At the RPBE//rev-vdW-DF2 level, the reaction Cu(P(CH3)3)(acac)* → Cu(CH3C(O)CHC(CH2)O)(P(CH3)3)* + H* on Cu(111) (acac: acetylacetonate) (remark: this method puts whole depositions too far uphill) shows a reaction energy (each species adsorbed separately) of 0.68 eV.